Relaxed structures from a DFT study of Si on Ga's site at the As core of the Frank partial of vacancy type in GaAs (F-43m)

They can include metastable forms and reference structures, such as a clean host or a free molecule. Learned potentials proposed many of the starting structures, and made any amorphous part.

The defect in the dipole's cell (As308Ga307Si, charge -1), relaxed in r2SCAN:
616
Lattice="21.3215 -21.2769 -1.8854 20.0624 21.2769 1.9412 0 0 16.0337" pbc="T T T"
Ga 26.3 -11.053 0.036
As 26.296 -8.591 0.037
Ga 28.539 -7.613 0.013
As 33.064 -7.435 0.042
Ga 7.864 -6.64 0.041
As 28.51 -5.204 0.023
Ga 24.008 -4.547 0.041
As 7.91 -4.179 0.03
Ga 30.552 -3.876 0.036
Ga 10.273 -3.598 -0.037
Ga 3.343 -2.971 0.03
As 24.099 -2.112 0.035
Ga 29.537 -1.696 0.032
Ga 26.361 -1.224 0.019
As 3.479 -0.49 0.043
As 37.704 -0.353 0.049
As 19.1 -18.343 0.092
Ga 21.488 -17.584 0.096
As 21.588 -15.12 0.075
Ga 23.952 -14.35 0.062
Ga 16.948 -14.098 0.078
As 23.977 -11.884 0.054
As 17.003 -11.632 0.071
Ga 19.35 -10.947 0.067
Ga 12.431 -10.398 0.078
As 19.379 -8.497 0.062
As 12.445 -7.945 0.09
Ga 21.703 -7.756 0.054
Ga 14.812 -7.38 0.06
Ga 35.272 -6.253 0.056
As 21.707 -5.31 0.051
As 14.841 -4.949 0.062
Ga 17.187 -4.321 0.062
As 35.276 -3.728 0.052
Ga 37.635 -2.848 0.056
As 17.238 -1.903 0.078
Ga 19.553 -1.171 0.059
Ga 12.661 -0.548 0.074
As 12.6 1.814 0.805
Ga 13.918 5.285 1.798
Ga 7.423 3.487 1.919
As 7.391 6.122 1.935
Ga 9.455 7.577 1.861
As 14.086 7.687 1.919
As 9.53 10.047 1.892
As 16.315 11.025 1.946
Ga 11.684 11.354 1.929
Ga 27.485 -14.322 2.028
As 27.487 -11.807 2.045
Ga 29.685 -10.609 2.034
As 29.76 -8.146 2.04
Ga 25.156 -7.774 2.044
Ga 31.889 -6.767 2.049
As 25.152 -5.321 2.042
Ga 27.409 -4.386 2.028
As 31.883 -4.259 2.045
As 4.484 -3.86 2.033
Ga 6.869 -3.201 2.039
Ga 34.051 -2.928 2.049
As 27.725 -1.954 2.029
Ga 22.991 -1.251 2.043
As 7.122 -0.716 2.03
As 34.063 -0.301 2.04
Ga 4.793 0.295 2.025
Ga 31.872 0.995 2.027
As 22.989 1.177 2.037
Ga 25.295 1.953 2.027
Ga 18.518 2.095 2.049
As 4.97 2.794 2.009
As 32.156 3.478 2.018
Ga 34.54 4.034 2.022
As 25.307 4.359 2.016
As 18.577 4.523 2.038
Ga 27.65 4.927 2.014
Ga 20.853 5.302 2.023
As 34.653 6.521 2.012
As 27.729 7.36 2.001
As 20.856 7.742 1.987
Ga 30.106 7.865 2.006
Ga 23.166 8.479 1.992
Ga 16.341 8.575 1.959
As 30.127 10.321 1.998
As 23.191 10.921 1.979
Ga 25.53 11.601 1.986
Ga 18.616 11.864 1.962
As 25.562 14.045 1.976
As 18.635 14.321 1.954
Ga 20.973 15.099 1.965
As 21.034 17.557 1.958
As 22.674 -18.413 2.103
Ga 17.935 -17.489 2.094
As 25.13 -15.161 2.069
As 18.065 -15.01 2.082
Ga 20.429 -14.279 2.08
As 20.484 -11.815 2.07
As 13.55 -11.333 2.071
Ga 22.823 -11.051 2.06
Ga 15.901 -10.71 2.075
As 22.845 -8.592 2.055
As 15.922 -8.259 2.075
As 8.959 -7.569 2.054
Ga 18.27 -7.618 2.067
Ga 11.306 -6.954 2.063
As 18.291 -5.181 2.068
As 11.317 -4.473 2.065
Ga 20.606 -4.453 2.057
Ga 13.722 -4.082 2.061
As 20.684 -2.017 2.054
As 13.683 -1.684 2.058
Ga 16.068 -1.065 2.068
Ga 38.946 0.454 2.052
As 16.25 1.322 2.088
As 11.509 4.878 2.833
As 12.704 1.541 3.355
As 10.765 6.996 3.804
As 15.082 4.557 3.901
Ga 12.885 8.289 3.92
As 12.895 10.723 3.933
Ga 15.135 11.774 3.949
As 15.147 14.252 3.944
As 17.496 17.598 3.949
As 19.959 20.872 3.949
As 12.448 -7.932 4.043
Ga 28.514 -7.579 4.04
As 33.071 -7.455 4.05
As 28.496 -5.181 4.042
Ga 24.014 -4.551 4.049
Ga 30.549 -3.874 4.048
Ga 3.342 -2.971 4.029
As 24.101 -2.116 4.049
Ga 29.535 -1.695 4.017
Ga 19.55 -1.164 4.047
Ga 26.363 -1.231 4.043
As 3.48 -0.489 4.005
Ga 1.151 0.391 3.999
As 30.533 0.5 4.036
Ga 35.356 0.518 4.036
As 26.399 1.149 4.04
Ga 21.858 2.015 4.041
Ga 15.004 2.163 3.994
As 35.615 3.05 4.031
Ga 3.751 3.635 3.987
As 28.739 4.117 4.037
As 21.932 4.449 4.033
Ga 31.125 4.481 4.034
Ga 24.233 5.191 4.039
Ga 17.371 5.33 3.996
As 31.214 6.938 4.015
Ga 33.578 7.485 4.019
As 24.278 7.62 3.997
As 17.441 7.769 3.978
Ga 26.616 8.275 3.984
Ga 19.733 8.577 3.99
As 26.645 10.707 3.984
As 19.747 11.026 3.972
Ga 29.019 11.251 3.999
Ga 22.071 11.787 3.98
As 22.111 14.241 3.972
Ga 24.463 14.952 3.982
Ga 17.464 15.129 3.956
Ga 19.864 18.396 3.957
As 19.102 -18.344 4.102
Ga 21.491 -17.587 4.107
As 21.587 -15.123 4.087
Ga 23.949 -14.352 4.078
Ga 16.948 -14.103 4.084
As 23.969 -11.885 4.068
As 17.004 -11.637 4.076
Ga 26.287 -11.056 4.052
Ga 19.352 -10.949 4.074
Ga 12.439 -10.386 4.059
As 26.288 -8.591 4.051
As 19.382 -8.499 4.07
Ga 21.707 -7.759 4.061
Ga 14.81 -7.355 4.082
Ga 7.857 -6.644 4.061
Ga 35.273 -6.261 4.059
As 21.711 -5.313 4.059
As 14.83 -4.916 4.087
Ga 17.183 -4.316 4.072
As 7.894 -4.179 4.067
As 35.275 -3.733 4.05
Ga 37.633 -2.85 4.063
As 17.235 -1.898 4.055
Ga 12.684 -0.741 4.119
As 37.703 -0.353 4.053
Ga 8.193 0.066 4.146
As 19.558 1.265 4.08
As 8.479 2.552 4.051
Ga 10.262 -3.639 4.173
Ga 10.918 3.033 4.299
As 10.332 -1.222 4.809
Ga 28.612 1.827 4.794
As 7.331 6.137 5.93
Ga 9.492 7.407 5.877
As 13.988 7.51 5.937
As 9.575 9.937 5.881
Ga 11.683 11.327 5.935
Ga 29.703 -10.635 6
As 29.764 -8.164 6.029
Ga 31.889 -6.776 6.05
As 4.457 -3.863 6.042
As 27.742 -1.951 6.046
Ga 22.968 -1.263 6.05
As 34.123 -0.334 6.048
Ga 4.649 0.325 6.033
Ga 31.932 0.873 6.036
As 22.944 1.164 6.042
Ga 25.222 1.911 6.033
As 4.93 2.809 6.008
As 32.156 3.413 6.025
Ga 7.351 3.577 6.027
Ga 34.527 4.025 6.033
As 25.351 4.339 6.023
As 18.482 4.539 6.025
Ga 13.881 5.045 5.97
Ga 27.678 5.061 6.02
Ga 20.789 5.288 6.018
As 34.653 6.513 6.026
As 27.716 7.458 6.008
As 20.858 7.73 5.99
Ga 30.111 7.885 6.013
Ga 16.243 8.504 5.967
Ga 23.169 8.475 5.997
As 30.136 10.337 6.006
As 23.189 10.916 5.986
As 16.28 10.972 5.959
Ga 25.532 11.579 5.995
Ga 18.588 11.836 5.971
As 25.56 14.03 5.989
As 18.621 14.3 5.963
Ga 20.963 15.088 5.971
As 21.032 17.55 5.963
As 22.679 -18.411 6.119
Ga 17.932 -17.488 6.102
As 25.131 -15.157 6.091
As 18.064 -15.008 6.091
Ga 20.428 -14.278 6.09
Ga 27.487 -14.324 6.074
As 20.483 -11.814 6.08
As 27.491 -11.81 6.054
As 13.54 -11.311 6.077
Ga 22.821 -11.05 6.074
Ga 15.9 -10.721 6.079
As 22.844 -8.591 6.067
As 15.922 -8.276 6.074
Ga 25.155 -7.774 6.058
As 8.975 -7.579 6.061
Ga 18.268 -7.623 6.074
Ga 11.358 -7.087 6.076
As 25.153 -5.321 6.055
As 18.287 -5.188 6.072
As 11.406 -4.661 6.081
Ga 20.601 -4.46 6.062
Ga 27.407 -4.38 6.052
As 31.884 -4.262 6.052
Ga 13.737 -3.99 6.095
Ga 6.824 -3.186 6.069
Ga 34.066 -2.949 6.056
As 20.655 -2.026 6.059
As 13.834 -1.543 6.129
Ga 16.183 -1.009 6.066
As 6.899 -0.664 6.099
Ga 38.952 0.452 6.06
As 16.031 1.397 6.102
Ga 18.371 2.114 6.061
As 12.093 3.396 6.4
As 10.37 -1.184 7.337
Ga 28.613 1.829 7.267
As 10.699 6.872 7.876
Ga 12.829 8.202 7.934
As 12.875 10.666 7.937
Ga 28.534 -7.61 8.05
Ga 10.275 -3.613 7.983
Ga 3.346 -2.964 8.047
As 24.101 -2.116 8.05
Ga 29.535 -1.695 8.05
Ga 26.361 -1.225 8.036
Ga 8.317 0.2 7.965
Ga 1.149 0.393 8.037
As 30.532 0.501 8.035
As 26.4 1.154 8.027
As 19.559 1.261 8.034
Ga 21.857 2.014 8.042
As 35.615 3.047 8.037
Ga 3.757 3.642 8.014
As 28.745 4.123 8.004
As 21.916 4.448 8.015
As 15.095 4.529 8.049
Ga 31.131 4.482 8.013
Ga 24.222 5.189 8.001
Ga 17.377 5.343 8.046
As 31.216 6.939 8.015
Ga 33.575 7.499 8.023
As 24.274 7.618 8.005
As 17.445 7.776 7.97
Ga 26.613 8.27 8.028
Ga 19.739 8.578 7.983
As 26.642 10.702 8.009
As 19.748 11.026 7.977
Ga 29.014 11.245 8.009
Ga 15.111 11.754 7.955
Ga 22.071 11.785 7.987
As 15.139 14.242 7.952
As 22.106 14.239 7.979
Ga 24.455 14.948 7.986
Ga 17.459 15.124 7.963
As 17.497 17.596 7.956
Ga 19.87 18.398 7.965
As 19.982 20.876 7.958
As 19.097 -18.342 8.108
Ga 21.484 -17.582 8.114
As 21.586 -15.119 8.098
Ga 23.949 -14.346 8.097
Ga 16.949 -14.098 8.094
As 23.974 -11.882 8.079
As 17.003 -11.632 8.087
Ga 26.298 -11.056 8.067
Ga 19.351 -10.949 8.083
Ga 12.433 -10.399 8.093
As 26.294 -8.593 8.062
As 19.38 -8.499 8.078
As 12.447 -7.944 8.105
Ga 21.703 -7.758 8.07
As 33.069 -7.456 8.056
Ga 14.813 -7.377 8.074
Ga 7.867 -6.645 8.06
Ga 35.271 -6.264 8.07
As 21.708 -5.313 8.066
As 28.507 -5.202 8.052
As 14.84 -4.944 8.073
Ga 24.009 -4.55 8.057
Ga 17.185 -4.314 8.075
As 7.913 -4.179 8.05
Ga 30.549 -3.875 8.055
As 35.275 -3.736 8.067
Ga 37.632 -2.852 8.071
As 17.231 -1.894 8.086
Ga 19.549 -1.169 8.072
Ga 12.688 -0.569 8.109
As 3.482 -0.48 8.063
As 37.702 -0.355 8.065
Ga 35.355 0.516 8.06
As 8.572 2.811 8.052
Ga 14.944 2.13 8.219
Ga 10.727 4.355 8.164
As 12.591 1.763 8.901
Ga 9.481 7.561 9.845
As 14.092 7.659 9.94
As 9.536 10.025 9.918
Ga 11.689 11.327 9.937
As 4.5 -3.843 10.048
As 27.723 -1.95 10.048
As 7.161 -0.664 10.041
Ga 4.803 0.307 10.04
Ga 31.872 0.995 10.044
As 22.991 1.174 10.045
Ga 25.296 1.952 10.04
As 4.957 2.808 10.033
As 32.158 3.477 10.035
Ga 34.541 4.034 10.039
As 25.313 4.358 10.018
As 18.538 4.524 10.027
Ga 27.655 4.926 10.025
Ga 20.827 5.3 10.02
As 7.367 6.17 9.977
As 34.654 6.521 10.029
As 27.73 7.359 10.016
As 20.851 7.74 9.998
Ga 30.108 7.864 10.021
Ga 23.164 8.477 10.005
Ga 16.34 8.579 9.971
As 30.129 10.319 10.014
As 23.191 10.92 9.994
As 16.308 11.023 9.965
Ga 25.53 11.601 10.002
Ga 18.613 11.862 9.978
As 25.563 14.047 9.992
As 18.634 14.319 9.971
Ga 20.974 15.099 9.981
As 21.037 17.559 9.975
As 22.668 -18.412 10.119
Ga 17.933 -17.489 10.112
As 25.136 -15.161 10.102
As 18.063 -15.01 10.1
Ga 20.427 -14.279 10.101
Ga 27.496 -14.324 10.098
As 20.481 -11.815 10.089
As 27.489 -11.811 10.078
As 13.55 -11.333 10.087
Ga 22.82 -11.05 10.082
Ga 15.901 -10.71 10.09
Ga 29.703 -10.643 10.069
As 22.842 -8.591 10.075
As 15.921 -8.259 10.089
As 29.767 -8.171 10.064
Ga 25.152 -7.773 10.065
As 8.962 -7.573 10.069
Ga 18.269 -7.618 10.081
Ga 11.309 -6.957 10.08
Ga 31.887 -6.774 10.057
As 25.15 -5.32 10.061
As 18.291 -5.182 10.078
As 11.32 -4.475 10.087
Ga 20.606 -4.455 10.071
Ga 27.405 -4.38 10.05
As 31.884 -4.264 10.057
Ga 13.727 -4.096 10.082
Ga 6.889 -3.174 10.05
Ga 34.051 -2.93 10.063
As 20.684 -2.019 10.065
As 13.691 -1.699 10.092
Ga 22.991 -1.252 10.055
Ga 16.073 -1.066 10.086
As 34.062 -0.302 10.056
Ga 38.942 0.455 10.067
As 16.247 1.325 10.095
Ga 18.517 2.094 10.062
Ga 7.37 3.587 10.051
Ga 13.991 5.26 10.093
As 11.571 4.738 10.563
As 12.732 1.519 11.46
As 10.877 6.872 11.711
Ga 12.929 8.274 11.948
As 12.898 10.711 11.948
Ga 3.345 -2.969 12.043
Ga 29.536 -1.695 12.032
As 3.478 -0.488 12.011
Ga 1.149 0.393 12.009
Ga 21.866 2.014 12.05
Ga 15.042 2.118 12.041
As 35.614 3.05 12.048
Ga 3.742 3.636 12.023
As 21.949 4.447 12.014
Ga 24.246 5.191 12.037
Ga 17.443 5.349 12.033
As 31.214 6.937 12.032
Ga 33.578 7.484 12.035
As 24.28 7.621 12.01
As 17.452 7.783 11.992
Ga 26.617 8.276 11.999
Ga 19.747 8.584 12.005
As 26.647 10.708 12
As 19.755 11.033 11.987
Ga 29.021 11.248 12.014
Ga 15.136 11.771 11.972
Ga 22.079 11.795 11.996
As 15.148 14.25 11.961
As 22.12 14.25 11.987
Ga 24.473 14.963 11.998
Ga 17.465 15.128 11.972
As 17.496 17.597 11.964
Ga 19.864 18.396 11.973
As 19.954 20.873 11.964
As 19.101 -18.343 12.119
Ga 21.49 -17.588 12.127
As 21.586 -15.123 12.107
Ga 23.95 -14.354 12.105
Ga 16.945 -14.103 12.101
As 23.968 -11.886 12.088
As 17.002 -11.637 12.093
Ga 26.285 -11.053 12.074
Ga 19.349 -10.948 12.092
Ga 12.439 -10.388 12.076
As 26.286 -8.589 12.07
As 19.379 -8.498 12.086
As 12.448 -7.935 12.061
Ga 21.703 -7.757 12.079
Ga 28.515 -7.582 12.052
Ga 14.811 -7.361 12.1
As 33.069 -7.449 12.056
Ga 7.86 -6.645 12.072
Ga 35.274 -6.256 12.072
As 21.708 -5.311 12.075
As 28.497 -5.183 12.057
As 14.833 -4.924 12.108
Ga 24.01 -4.548 12.066
Ga 17.185 -4.323 12.085
As 7.897 -4.18 12.074
Ga 30.55 -3.875 12.06
As 35.276 -3.73 12.065
Ga 37.634 -2.848 12.078
As 24.099 -2.114 12.065
As 17.242 -1.907 12.067
Ga 19.556 -1.169 12.06
Ga 26.361 -1.228 12.06
As 37.702 -0.352 12.07
As 30.533 0.5 12.053
Ga 35.355 0.518 12.052
As 26.397 1.152 12.056
As 19.568 1.26 12.086
As 8.527 2.592 12.081
As 28.738 4.117 12.052
As 15.177 4.514 12.052
Ga 31.125 4.48 12.051
Ga 10.263 -3.641 12.197
Ga 12.693 -0.776 12.165
Ga 8.236 0.092 12.17
Ga 10.991 3.118 12.316
As 10.338 -1.23 12.846
Ga 28.611 1.828 12.811
Ga 9.599 7.238 13.844
As 9.621 9.842 13.883
Ga 11.677 11.331 13.935
Ga 29.72 -10.668 13.983
As 29.775 -8.187 14.028
Ga 4.643 0.312 14.041
Ga 25.221 1.914 14.049
As 4.93 2.791 14.017
As 32.153 3.414 14.044
As 25.349 4.342 14.035
As 18.588 4.528 14.015
Ga 27.676 5.062 14.035
Ga 20.867 5.292 14.016
As 7.382 6.067 13.962
As 34.65 6.513 14.043
As 14.032 7.536 13.981
As 27.715 7.458 14.024
As 20.871 7.736 14.006
Ga 30.11 7.884 14.029
Ga 16.278 8.52 13.995
Ga 23.178 8.482 14.013
As 30.136 10.335 14.023
As 23.194 10.922 14.002
As 16.297 10.987 13.979
Ga 25.537 11.583 14.01
Ga 18.601 11.846 13.988
As 25.562 14.033 14.005
As 18.628 14.309 13.979
Ga 20.969 15.093 13.987
As 21.035 17.554 13.977
As 22.682 -18.413 14.135
Ga 17.932 -17.488 14.12
As 25.153 -15.167 14.1
As 18.061 -15.008 14.108
Ga 20.424 -14.278 14.107
Ga 27.523 -14.336 14.081
As 20.48 -11.814 14.097
As 27.499 -11.821 14.063
As 13.538 -11.312 14.095
Ga 22.818 -11.048 14.09
Ga 15.899 -10.723 14.097
As 22.842 -8.588 14.084
As 15.922 -8.278 14.094
Ga 25.152 -7.768 14.073
As 8.973 -7.578 14.077
Ga 18.267 -7.623 14.091
Ga 11.357 -7.089 14.093
Ga 31.889 -6.776 14.059
As 25.151 -5.316 14.071
As 18.287 -5.189 14.089
As 11.405 -4.665 14.103
Ga 20.601 -4.459 14.079
Ga 27.407 -4.377 14.064
As 31.886 -4.261 14.065
Ga 13.738 -4.002 14.118
As 4.452 -3.87 14.056
Ga 6.817 -3.2 14.07
Ga 34.067 -2.946 14.072
As 20.657 -2.025 14.076
As 27.741 -1.948 14.06
Ga 22.968 -1.26 14.066
Ga 16.197 -1.035 14.087
As 6.881 -0.698 14.072
As 34.123 -0.333 14.065
Ga 38.954 0.453 14.076
Ga 31.931 0.874 14.054
As 22.944 1.167 14.058
As 16.076 1.364 14.13
Ga 18.404 2.106 14.075
Ga 7.38 3.476 14.127
Ga 34.525 4.025 14.05
Ga 13.978 5.069 14.084
As 13.843 -1.56 14.165
As 12.018 3.601 14.494
Ga 28.611 1.83 15.285
As 10.329 -1.175 15.374
As 10.831 7.071 15.943
As 12.904 10.794 15.95
Ga 8.19 0.203 15.975
As 26.397 1.156 16.045
As 8.679 2.638 16.032
Ga 3.767 3.625 16.028
As 28.738 4.124 16.023
As 15.327 4.5 16.024
As 21.935 4.45 16.042
Ga 31.125 4.482 16.032
Ga 24.235 5.19 16.023
Ga 17.544 5.344 16.038
As 31.213 6.94 16.033
Ga 33.573 7.499 16.04
As 24.276 7.62 16.024
As 17.473 7.778 15.994
Ga 26.614 8.272 16.046
Ga 12.923 8.384 15.952
Ga 19.754 8.589 16.003
As 26.642 10.703 16.026
As 19.757 11.034 15.994
Ga 29.013 11.247 16.025
Ga 15.15 11.808 15.973
Ga 22.078 11.79 16.004
As 22.106 14.24 15.996
As 15.154 14.279 15.969
Ga 24.454 14.945 16.003
Ga 17.473 15.143 15.98
As 17.504 17.61 15.972
Ga 19.875 18.404 15.981
As 19.985 20.879 15.973
Ga 1.153 0.392 16.053
As 30.53 0.501 16.052
Ga 35.357 0.517 16.077
As 19.57 1.259 16.059
Ga 21.865 2.016 16.064
As 35.614 3.047 16.055
Ga 14.982 2.125 16.227
Si 11.792 4.975 16.433
